Simulation summary

With r²SCAN, we obtain for the silicon-silicon pair (Si_Ge–Si_Ge) in diamond-cubic Ge (at the measured lattice, charge 0, D3d symmetry, local vibrational mode: the highest of 3, shared by the defect's Si and Si) a harmonic isotope shift for ²⁸Si → ³⁰Si at both Si atoms of the defect of -14.7 cm-1. Calculations on the oxygen-phosphorus pair (O_i–P_Ge) in zinc-blende Si0.5Ge0.5 (F-43m) (an ordered alloy, charge -1, C2v symmetry, local vibrational mode: the 7th highest of 8, in a phonon gap) with r²SCAN (remark: its lab check passed, but had no case like this) yield a harmonic ¹⁶O → ¹⁸O isotope shift for the defect O atom of -0.5 cm-1. With r²SCAN, we obtain for the boron-boron pair (B_Si–B_C) in 3C-SiC (F-43m) (3C polytype, charge +1, C3v symmetry, local vibrational mode: the 2nd highest of 2, mostly of atoms other than the defect's B and B, 2-fold degenerate, in a phonon gap) (remark: its lab check passed, but had no case like this; a nearby empty level may soften the modes too much; may depend on the cell's size and k-points) an isotopic shift of the harmonic frequency on replacing both ¹¹B atoms of the defect with ¹⁰B of 3.0 cm-1. Calculations on the hydrogen-hafnium pair (H_i–Hf_Al) in rhombohedral LaAlO3 (R-3c) (charge +1, C1 symmetry, local vibrational mode: the highest of 4, an asymmetric La-H-La stretch) with r²SCAN (remark: may depend on the cell's size and k-points) yield a harmonic frequency shift on replacing the defect's hydrogen with deuterium of -308.8 cm-1 and a harmonic frequency ratio r = ω(H)/ω(D) for deuterium substitution of the defect's hydrogen of 1.379. With r²SCAN, we obtain for the nitrogen-aluminum pair (N_O–Al_Y) in cubic Y2O3 (Ia-3) (charge 0, C1 symmetry, local vibrational mode: the highest of 2) (remark: its lab check passed, but had no case like this; may lie within the host's longitudinal optical band) a Δω_harm (¹⁴N → ¹⁵N at the defect N) of -0.6 cm-1. With r²SCAN, we obtain for the nitrogen-nitrogen pair (N_O–N_O) in ferroelectric orthorhombic HfO2 (charge +1, at a 3-fold site of O, C1 symmetry, local vibrational mode: the only one, mainly a stretch of N-N) (remark: its lab check passed, but had no case like this) a harmonic isotopic shift on replacing both ¹⁴N atoms of the defect with ¹⁵N of -36.4 cm-1. With r²SCAN, we obtain for B on Al's site next to Y on Al's site in wurtzite AlN (P63mc) (charge -1, Cs symmetry, local vibrational mode: the highest of 3, mainly a stretch of N-B) an isotopic shift Δν in the harmonic approximation (¹⁰B relative to ¹¹B at the B atom of the defect) of 27.9 cm-1 and a harmonic wavenumber shift Δν for ¹⁵N-for-¹⁴N substitution at one nitrogen atom 1.52 Å from the defect's boron of -7.9 cm-1. Calculations on the manganese-boron pair (Mn_Ga–B_Ga) in hexagonal GaN (charge +1, C1 symmetry, local vibrational mode: the 10th highest of 10, in a phonon gap) with r²SCAN (remark: its lab check passed, but had no case like this) yield an isotopic shift Δν in the harmonic approximation (¹⁰B relative to ¹¹B at the B atom of the defect) of 3.1 cm-1 and a harmonic wavenumber shift Δν for ¹⁵N-for-¹⁴N substitution at one nitrogen atom 1.67 Å from the defect's boron of -6.6 cm-1. With r²SCAN, we obtain for N on O's site next to a vacancy of O in Cu2O (Pn-3m) (charge -1, Cs but nearly C3v symmetry, local vibrational mode: the 2nd highest of 3) (remark: its lab check passed, but had no case like this; the structure may be metastable in r2SCAN) a Δω_harm (¹⁴N → ¹⁵N at the defect N) of -18.2 cm-1. Calculations on carbon replacing sulfur (C_S) in tungstenite (WS2) (P6_3/mmc) (2H polytype, at the measured lattice, charge -2, C3v symmetry, local vibrational mode: the 2nd highest of 3) with r²SCAN yield a ¹²C→¹³C isotope shift of the harmonic frequency for the defect's C atom of -22.4 cm-1. Calculations on interstitial O next to interstitial O in HfZrO4 (Pc) (polar orthorhombic phase, Hf and Zr in alternate (001) planes, charge +2, at a 3-fold site of O, C1 symmetry, local vibrational mode: the 2nd highest of 3, mainly a stretch of O-O) with r²SCAN (remark: its lab check passed, but had no case like this; the structure may be metastable in r2SCAN) yield an isotope shift of the harmonic wavenumber for ¹⁸O in place of ¹⁶O at a nearby O and the O with the shortest nearest-neighbour distance of the defect's 3 of -25.6 cm-1 and a Δω_harm (¹⁶O → ¹⁸O, one O at 1.46 Å from the defect O) of -24.6 cm-1. With r²SCAN, we obtain for the tungsten-carbon pair (W_Mo–C_S) in molybdenite (MoS2) (P6_3/mmc) (2H polytype, at the measured lattice, charge -1, Cs symmetry, local vibrational mode: the highest of 3, mainly a stretch of W-C) a ¹²C→¹³C isotope shift of the harmonic frequency for the defect's C atom of -23.2 cm-1.